DFT results

With rev-vdW-DF2, we obtain for Al/Ir-terminated IrAl(110) with one Al atom 2.2 Å below the surface replaced by Sn (remark: this method missed its lab check on pure metals) a substitution energy (Sn taken from solid α-Sn, Al returned to solid Al) of 2.47 eV and a segregation energy (from the like site 4.4 Å deep, negative if this site is favored) of -0.38 eV.